Simulation summary

1. pristine anatase TiO2(101), surface Ti atom (bonded to 5 O, and to Cl of the adsorbate; 0.8 Å below the adsorbate-free surface's top heavy atom; one of 2 alike) beside intact adsorbed MoOCl4, coverage = 0.86/nm2: r2SCAN+rVV10 (remark: partly dissociated, with a bond stretched by over 18%; at best metastable, as a reacted form is lower) d_min(Ti–O) 1.83 angstrom, largest bond length d(Ti–O) 2.06 angstrom, surface–adsorbate Ti–Cl bond length 2.65 angstrom